| Compound | Symmetry | Case | Functional | Remark | Result |
|---|---|---|---|---|---|
| tetragonal (P42/nmc) ZrO2 | - | clamped to the polar phase's (001) plane at -3% biaxial strain, in its own lowest orientation | DFT (PBEsol) | not checked against measurements | orientationally averaged ε$_∞$ 5.58 |
| Ru(0001) slab with H adatoms in threefold fcc sites at full monolayer coverage | - | N atom (in NH; bonded to H, and to 3 Ru of the surface) of reacted atomic N (turned into NH (with H from the slab, on Ru)), coverage 0.99 per nm² | RPBE ΔSCF on r²SCAN+rVV10 geometries | not checked against measurements; other products may be lower | ΔBE(N 1s) vs. N bonded to 3 H in gas-phase NH$_3$, after adding the work function Φ of the adsorbate-free surface -3.12 eV |
| alpha-quartz silica | - | Mg$_{Si}$, net spin 1 μB at charge -1 and 0 μB at charge -2 | HISS | the carrier changes its orbital on the way; such barriers missed their lab check, and real ones can be far lower | height of the crossing point above the initial-state minimum in the configuration coordinate diagram, electron capture at q = -1 1.88 eV; Marcus activation energy for electron capture by the defect in charge state -1 2.38 eV; Marcus-theory energy barrier to hole capture, initial charge -2 0.81 eV |
| Si | Fd-3m | under a constant hydrostatic pressure of 4 GPa, in shear on (111) along [11-2], other stresses relaxed, stress and strain counted from the hydrostatic state | DFT (r2SCAN) | - | shear-induced dilatation at 21% shear strain -1.6 %; shear-induced dilatation at 24.5% shear strain -2.3 %; shear-induced dilatation at 28% shear strain -3.1 %; shear-induced dilatation at 31.5% shear strain -4.0 %; shear-induced dilatation at 35% shear strain -5.0 %; shear-induced dilatation at 38.5% shear strain -6.0 % |
| underdense amorphous InGaZnO$_4$ of density 4.75 g/cm³ | - | In atom (with a share of the trapped electrons; neighbours O at 2.15, 2.22, 2.23 and 2.23 Å; nearest metal Ga at 2.71 Å; 5.23 Å from the defect) at an O vacancy holding one H (charge -1; as H on metal; the missing O was bonded to 2 Ga and 1 Zn; nearest metals Zn at 1.7 Å, Ga at 1.7 Å, Ga at 2.9 Å, Ga at 3.5 Å and In at 3.8 Å) | DFT (r2SCAN) | a learned potential made the glass; metals trap two of the electrons, and in HSE06 such forms are almost never as stable as charge +1 | change in atomic-sphere s occupancy Δn$_s$ (same atom, with the defect minus without) 0.07 |
| HfO$_2$($\bar{1}$11) (monoclinic, hydroxylated, terminal OH 2.3/nm², bridging OH 2.3/nm²) | - | band of the O-C stretch of C bonded to Mo and O (the higher in wavenumber of 2 such; one mode per cell) at the reacting site after the step Mo(CO)6 → Mo(CO)5* + CO, 1.3 nm² cell | r²SCAN+rVV10 | not checked against measurements; the product may have lower forms | IR intensity per cell with the field normal to the surface 520 km/mol |
| reaction Ta((CH3)3CN)* → Ta(CH3C(CH2)(CH3)N)* + H* on N-terminated ε-TaN(10-11) | - | - | r²SCAN+rVV10//rev-vdW-DF2 | this method puts whole depositions too far uphill | reaction energy with each species adsorbed separately -1.06 eV |
| C$_2$H$_4$ on clean Mo(110) | - | coverage 0.89 per nm², reacted: split into C2H2 (on Mo) and 2 × H (on Mo), 2 C-H bonds opened | r²SCAN+rVV10 | this method missed its lab check; other products may be lower | reaction energy for chemisorption from the gas, with reaction at the surface (negative = exothermic) -3.36 eV |
| third transition state in the aqueous cleavage of the Si-O bond of SiF-O at a corner of the cage Si4O6, whose other corners bear H (a cluster model of SiO2) by HF2⁻ | - | 3 further explicit waters, etchant at 1 mol/L, associative path; at this point: Si-O breaks and H transfer | ωB97M-V/SMD//B3LYP-D4 | - | Wiberg bond order between the central Si and the leaving O 0.37; IAO partial charge of the central Si 1.92 e; leaving O atom charge (IAO) -0.92 e |
| hexagonal silicon nitride | No. 176 | β-Si3N4-type structure, in shear on (01-10) along [0001], other stresses relaxed | DFT (r2SCAN) | - | minimum optical phonon frequency at Γ (23.1% shear strain, imaginary shown as negative) 5.35 THz |
| the gas-phase dissociation Sb(CF3)2 → Sb(CF3) + CF3 | - | - | PBE0-D3(BJ)//ωB97X-D3(BJ) | not checked against measurements | 0 K bond dissociation energy 2.08 eV |
| amorphous Al$_2$O$_3$ with 7.2 OH per 100 Å² of surface | - | reaction C4H11Si* + H* → C4H10 + H2Si* at a full inhibitor layer of butylsilane (bound by SiH3(nBu) + H* → SiC4H11* + H2; 2.7 per nm²), 1.11 nm² cell | transition-state theory on r²SCAN+rVV10 | this method missed its lab check on layers' densities and losses; one patch of a glass that a learned potential made; the loss may only thin the layer; the slab has a lower form; with estimated vibrations | base-10 logarithm of the per-site net rate in s⁻¹ at 150 °C, assuming no competing reactions -7.1; base-10 logarithm of the per-site net rate in s⁻¹ at 250 °C, assuming no competing reactions -3.3; base-10 logarithm of the per-site net rate in s⁻¹ at 350 °C, assuming no competing reactions -0.7; base-10 logarithm of the per-site net rate in s⁻¹ at 450 °C, assuming no competing reactions 1.2 |
| the gas-phase ion-pair formation e⁻ + InH2(NiPr2) → InH2⁻ + NiPr2⁺ (rearranged) + e⁻ | - | - | r²SCAN-D4//ωB97X-D3(BJ) | not checked against measurements | 0 K thermochemical threshold energy 6.36 eV |
| reaction Rh(acac)(cod)* → Rh(cyclo[CH2CH2CHCHCH2CHCHCH])(acac)* + H* on Rh(111) | - | acac: acetylacetonate, cod: 1,5-cyclooctadiene | rev-vdW-DF2 | - | TS C···H distance (bond cleavage) 1.54 Å; ν‡ (magnitude of the imaginary frequency, fixed slab) 825 cm⁻¹; q$_{Bader}$(ads) at the TS -0.40 e; zero-point energy correction to the forward activation energy -0.19 eV |
| H_i near the interface of Al$_{0.25}$Ga$_{0.75}$N grown pseudomorphically on GaN(0001) | - | 5.0 Å into the Al0.25Ga0.75N from interface 1, the Ga face, (0001), of GaN against Al0.25Ga0.75N, bonded to 1 Ga + 1 N at charge +1, bonded to 1 Al + 2 Ga at charge -1 | TASK | one site in one model; one charge is only metastable; the same calculation in HSE06 missed its lab check | ε(+1/0) − E$_{VBM}$, GaN 3.37 eV |